DFT results

Formula & Space group & System & Theory & Remark & Result \\
\hline
solid Bi(iPr)3 & - & molecular crystal, space group Pc, 2 formula units per primitive cell & rev-vdW-DF2 & - & mass per unit volume 2.018 g/cm^3; unit-cell length along the unique axis 10.005 Å \\
amorphous InGaZnO4 (cooled at 270 K/ps) & - & In atom (bonded to 5 O; to 6 O without the defect; 2.64 Å from the defect) at an O vacancy (charge +2; the missing O was bonded to 2 In and 1 Zn; nearest metals Zn at 2.0 Å, In at 2.0 Å, In at 2.6 Å, Ga at 3.1 Å and Ga at 3.2 Å) & LAK on r²SCAN geometries & such values missed their lab check, which had only other elements; a learned potential made the glass & ¹¹⁵In C_Q 173 MHz \\
Ta(NMe2)5 adsorbed on Si(111), with one CH3 on each top Si atom & - & coverage 0.87 per nm², intact & r²SCAN+rVV10 & - & net QTAIM charge of the adsorbate 0.00 e; adsorption-induced vacuum level shift -0.27 eV \\
t-PbTiO3, 180° domain wall, (110) wall plane & - & - & DFT-PBEsol & the same calculation in r2SCAN+rVV10 missed its lab check & domain wall width 2ξ from a tanh fit 2.5 Å \\
gas-phase reaction LiEt → LiH + C2H4 & - & - & transition-state theory on ωB97M-V//PBE0-D3(BJ) & not checked against measurements; the saddle lies below the separated products & log10 of the high-pressure-limit rate constant in s⁻¹ at 200 °C 4.1; log10 of the high-pressure-limit rate constant in s⁻¹ at 300 °C 5.6; log10 of the high-pressure-limit rate constant in s⁻¹ at 400 °C 6.7 \\
β-Si3N4(0001) with NH2 and NH coverages of 6.0 and 6.0 nm⁻² & - & band of the symmetric N-H stretch of weakly hydrogen-bonded NH2 bonded to Si (7 modes per cell) at the reacting site before the step N-H* + MoCl5 → N-MoCl4* + HCl, computational cell 1.5 nm² in area & DFT-PBEsol & not checked against measurements; rough, from few k-points & IR intensity per cell summed over both in-plane directions 1700 km/mol \\
MeCHO adsorbed on amorphous Si2N2O with 1.7 NH2, 3.4 OH and 3.4 NH per nm² & - & coverage 0.85 per nm², reacted: C2H6NO (with NH2 from the surface, on Si) & RPBE-D3//r²SCAN+rVV10 & not checked against measurements; one small patch, and a learned potential made the glass; the surface is metastable, as it has a lower form; other products may be lower & reactive adsorption energy relative to the gas-phase molecule (negative = exothermic) -0.97 eV \\
bare Ru(0001) & - & Si atom (in SiH; bonded to H, and to 3 Ru of the surface) of reacted SiH4 (split into SiH (on Ru) and 3 × H (on Ru)), coverage 0.99 per nm² & PBEsol ΔSCF on r²SCAN+rVV10 geometries & its lab check passed, but had no case like this; other products may be lower & Si 2p3/2 binding energy (referenced to the Fermi level, calibrated to one measured line) 99.32 eV \\
amorphous In-Ga-Zn-O (In:Ga:Zn = 2:2:1) & - & In atom (bonded to 4 O at 2.01 to 2.15 Å), pristine, quenched model 1 & LAK on r²SCAN geometries & such values missed their lab check, which had only other elements; a learned potential made the glass & ¹¹⁵In C_Q -283 MHz \\
gaseous Pd(O2CH)⁺ & - & cation of: (formato)palladium & ωB97M-V//ωB97X-D3(BJ) & - & GS spin multiplicity 1 \\
antipolar orthorhombic (Pbca) Hf0.5Zr0.5O2 with La on 6.25% of the cation sites and compensating vacancies on 1.56% of the O sites & - & clamped to the polar phase's (111) plane at -3% biaxial strain, in its own lowest orientation, one quasi-random Hf15Zr15La2O63 cell & HSE06 on r²SCAN+rVV10 geometries & not checked against measurements & energy above the polar Pca2_1 film 7.5 meV per formula unit \\
m-HfO2 & - & v_Hf-v_O complex, -3 charge state, spin-1/2, at the O site with 3 Hf neighbors at an average distance of 2.08 Å, near-C1 symmetry & DD-PBE0 on HSE06 geometries & - & net spin magnetization summed over all Hf sites 0.69 electrons; net spin magnetization summed over all O sites 0.31 electrons \\
loss of the last ligand from Zn(N(CH3)2)* to form Zn* and N(CH3)2* on Mo(110) & - & - & r²SCAN+rVV10//rev-vdW-DF2 & the same calculation in rev-vdW-DF2 missed its lab check; the saddle has no imaginary mode on a rigid slab; the barrier may be too low, as DFT didn't follow the whole path & activation energy from the adsorbed reactant 0.12 eV \\
a-SiO2 with 4.1 Si-CH3 groups/nm² & - & etch step (*O)2Si(CH3)2 + HF(g) → (*O)2SiF(CH3) + CH4(g) (HF replacing CH3), attack on the 1.84 Å bond of the Si with pre-reaction bonds to O (1.64, 1.65 Å) and C (1.84, 1.85 Å), in a cell of 1.45 nm² & r²SCAN+rVV10 & one patch of a glass that a learned potential made; one site of one small amorphous model & Si-F distance at the transition state (a bond that the reaction forms) 2.03 Å; C-H distance at the transition state (a bond that the reaction forms) 1.25 Å; scissile F–H bond length in the transition structure 1.28 Å; scissile Si–C bond length in the transition structure 2.08 Å; lower-bound value of the transition structure's imaginary frequency 623 cm-1 \\
cubic Rh & Fm-3m & S at a vacancy trap site & RPBE on rescaled r²SCAN geometries & not checked against measurements & log₁₀ c_v for 50% S trapping at 100 °C (c_v in vacancies per host atom) -33.9; log₁₀ c_v for 50% S trapping at 400 °C (c_v in vacancies per host atom) -19.6; log₁₀ c_v for 50% S trapping at 800 °C (c_v in vacancies per host atom) -13.1 \\
ceria (CeO2) & Fm-3m & interstitial Cu & DD-RSH-CAM & - & d_min(Cu–O), q = +3 1.83 Å; d_min(Cu–O), q = +2 2.01 Å; d_min(Cu–O), q = +1 2.32 Å \\